crystal  symmetry  case  theory  remark  result
Ga2BAs3  I-4m2  -1.5% biaxial strain in the (001) plane  DFT (r2SCAN)  -  unit-cell edge length a 3.717 angstrom; lattice parameter c 16.63 angstrom; D_calc 5.418 g/cc; average nearest-neighbor distance 2.284 angstrom; shortest B–X distance (X in the first shell) 2.181 angstrom; distance from boron to the furthest atom in its first coordination sphere 2.181 angstrom
In2MgSr  Fm-3m, No. 225  -  optPBE-vdW  -  incompressibility 32 GPa
Ag2FePd3  P4/mmm, No. 123  -  GAM  -  net magnetic moment μ 0.65 Bohr magnetons per atom
Al3Ir2Mg  P4/mmm, No. 123  -  DFT (PBEsol)  -  softest optical mode frequency at q = 0 (negative if unstable) 68.35 cm-1
CoAu3  P4/mmm  -  MACE-MPA-0 (machine-learned potential)  not the ground state  incompressibility 144 GPa
Bi2GeIn4S  I-42m, No. 121  -  PET-MAD-S 1.6 (machine-learned potential)  -  C44 26.91 GPa; Poisson's ratio νH in the Hill approximation 0.308; longitudinal sound velocity vl (polycrystalline) 3.264 km/s; transverse wave speed cT in a polycrystalline solid 1.720 km/s; Debye characteristic temperature from elastic data 179.1 K
Ge3Si11  R3m, No. 160  -  PET-OMAD-S (machine-learned potential)  -  incompressibility 83 GPa
BiCsF4  P4/mmm, No. 123  -  DFT (PBEsol)  -  incompressibility 59 GPa
GaNaO8Se2  C2/m, No. 12  at the lattice parameters of AgGaSe2O8  HLE16  -  mean electronic dielectric constant ε∞ 2.630; directionally averaged long-wavelength refractive index 1.622
CuGaMg2S4  I-42m, No. 121  -  DFT-LDA  -  volume per atom 19.7 A^3/atom
BTaO4  F-43m  -  LDA+U  -  Debye characteristic temperature from elastic data 396.9 K
LaMg2O6Ta  R-3, No. 148  -  DFT (PBEsol)  -  static relative permittivity 39.4